First-principles data

An O atom (bonded to 2 In and 2 Zn; 2.61 Å from the defect) at an O vacancy (charge +2; the missing O was bonded to 1 In and 3 Zn; nearest metals Zn at 2.3 Å, Zn at 2.3 Å, Zn at 2.5 Å, In at 2.5 Å and Zn at 3.0 Å) in amorphous In-Zn-O with In:Zn = 1:1 was studied in r2SCAN meta-GGA (remark: not checked against measurements; a learned potential made the glass; without the cell's charged background, about 0.2 eV higher per unit of positive charge; with the core hole its sign may differ), where its O 1s binding energy shift without final-state effects, relative to the O average in the defect-free film equals 0.55 eV and its initial-state ΔBE(O 1s) vs. the same atom without the defect equals 0.65 eV.
Within r2SCAN meta-GGA, an O atom (bonded to 1 In, 1 Ga and 2 Zn; 3.64 Å from the defect) at interstitial H (charge -1; as a hydroxyl; nearest metals Zn at 2.6 Å, In at 2.8 Å, Ga at 2.9 Å, Ga at 2.9 Å and In at 3.1 Å) in amorphous InGaZnO4 of low density (5.53 g/cm³) (remark: not checked against measurements; a learned potential made the glass; it may ionize in a larger cell; metals trap two of the electrons, and in HSE06 such forms are almost never as stable as charge +1; without the cell's charged background, about 0.2 eV higher per unit of positive charge; with the core hole its sign may differ) is found to have an O 1s binding energy shift without final-state effects, relative to the O average in the defect-free film of 0.04 eV and an initial-state ΔBE(O 1s) vs. the same atom without the defect of -0.16 eV.
An O atom (bonded to 1 In and 3 Zn; 2.73 Å from the defect) (the higher in shift of 2 such) at an O vacancy holding two H (charge 0; as two H on metals; the missing O was bonded to 2 In and 2 Zn; nearest metals Zn at 1.9 Å, Zn at 2.3 Å, In at 2.4 Å, In at 2.6 Å and Zn at 2.7 Å) in amorphous In-Zn-O with In:Zn = 1:3 was studied in r2SCAN meta-GGA (remark: not checked against measurements; a learned potential made the glass; includes a lasting rearrangement of the glass; with the core hole its sign may differ), where its O 1s binding energy shift without final-state effects, relative to the O average in the defect-free film equals 0.56 eV and its initial-state ΔBE(O 1s) vs. the same atom without the defect equals -0.03 eV.
Within r2SCAN meta-GGA, an O atom (neighbours Ga at 1.84 Å (which has 4 O), Ga at 1.91 Å (3 O), In at 2.16 Å (6 O); 3.09 Å from the defect) at an O vacancy (charge 0; the missing O was bonded to 2 In, 1 Ga and 1 Zn; nearest metals Ga at 1.7 Å, Zn at 1.7 Å, In at 2.5 Å, In at 3.0 Å and Ga at 3.5 Å) in amorphous In-Ga-Zn oxide (In:Ga:Zn = 5:1:3) (remark: not checked against measurements; a learned potential made the glass; with the core hole its sign may differ) is found to have an O 1s binding energy shift without final-state effects, relative to the O average in the defect-free film of -0.33 eV and an initial-state ΔBE(O 1s) vs. the same atom without the defect of -0.37 eV.
An O atom (bonded to 2 In and 1 Ga; to 1 In and 2 Ga without the defect; 2.51 Å from the defect) at an O vacancy holding one H (charge +1; as H on metal; the missing O was bonded to 2 In and 2 Ga; nearest metals In at 2.2 Å, Ga at 2.4 Å, Ga at 2.4 Å, In at 2.8 Å and Ga at 3.4 Å) in amorphous In-Ga-O with In:Ga = 1:1 was studied in r2SCAN meta-GGA (remark: not checked against measurements; a learned potential made the glass; without the cell's charged background, about 0.2 eV higher per unit of positive charge; with the core hole its sign may differ), where its O 1s binding energy shift without final-state effects, relative to the O average in the defect-free film equals 0.21 eV and its initial-state ΔBE(O 1s) vs. the same atom without the defect equals -0.19 eV.
An O atom (bonded to 3 Ga; 3.11 Å from the defect) at interstitial H (charge -1; as a hydroxyl; nearest metals Ga at 2.4 Å, Ga at 2.6 Å, Ga at 2.6 Å, Ga at 2.8 Å and Zn at 2.8 Å) in amorphous Ga-Zn-O with Ga:Zn = 5:1 was studied in r2SCAN meta-GGA (remark: not checked against measurements; a learned potential made the glass; it may ionize in a larger cell; metals trap two of the electrons, and in HSE06 such forms are almost never as stable as charge +1; includes a lasting rearrangement of the glass; without the cell's charged background, about 0.2 eV higher per unit of positive charge; with the core hole its sign may differ), where its O 1s binding energy shift without final-state effects, relative to the O average in the defect-free film equals 0.48 eV and its initial-state ΔBE(O 1s) vs. the same atom without the defect equals 0.05 eV.
Within r2SCAN meta-GGA, an O atom (bonded to 2 Ga and 1 Zn; to 3 Ga without the defect; 1.59 Å from the defect) at an O vacancy holding one H (charge +1; as H on metal; the missing O was bonded to 2 Ga and 1 Zn; nearest metals Ga at 1.7 Å, Zn at 1.9 Å, Ga at 2.1 Å, Ga at 2.9 Å and In at 3.5 Å) in amorphous InGaZnO_x (In/Ga/Zn molar ratio 1/3/2) (remark: not checked against measurements; a learned potential made the glass; without the cell's charged background, about 0.2 eV higher per unit of positive charge; with the core hole its sign may differ) is found to have an O 1s binding energy shift without final-state effects, relative to the O average in the defect-free film of 0.22 eV and an initial-state ΔBE(O 1s) vs. the same atom without the defect of 0.23 eV.
Within r2SCAN meta-GGA, an O atom (bonded to 3 In and 1 Zn; 2.57 Å from the defect) at interstitial H (charge -1; as H on metal; nearest metals In at 1.8 Å, In at 1.9 Å, Zn at 2.2 Å, Zn at 2.9 Å and Zn at 3.2 Å) in amorphous InGaZnO_x (In/Ga/Zn molar ratio 1/1/2) (remark: not checked against measurements; a learned potential made the glass; usually not the lowest form at this charge; includes a lasting rearrangement of the glass; without the cell's charged background, about 0.2 eV higher per unit of positive charge; with the core hole its sign may differ) is found to have an O 1s binding energy shift without final-state effects, relative to the O average in the defect-free film of 0.08 eV and an initial-state ΔBE(O 1s) vs. the same atom without the defect of -0.04 eV.